First-principles data

At the r2SCAN+rVV10 level, a surface O atom (bonded to Si, and to Hf of the adsorbate; 0.2 Å above the adsorbate-free surface's top heavy atom) beside the adsorbed product of the step O-H* + Hf(MeCp)2Me(OMe) → O-Hf(MeCp)2(OMe)* + CH4 on α-cristobalite SiO2(101) with 4.9 single silanols per nm² (coverage 0.61 per nm²) (remark: the product may have lower forms) shows an O-Si bond distance of 1.60 angstrom and an O–Hf bond length to the adsorbate of 1.99 angstrom.